Computed values

With PW91, we obtain for Na2ZnVO4 [P-6m2] a DOS near E<sub>F</sub> (about ±0.2 eV) of 0.160 states/eV per atom.

With RPBE, we obtain for Pt<sub>5</sub>RuGe<sub>2</sub>Si [Pm, No. 6] (-1% biaxial strain in the (100) plane) a DOS near E<sub>F</sub> (about ±0.2 eV) of 0.553 states/eV per atom.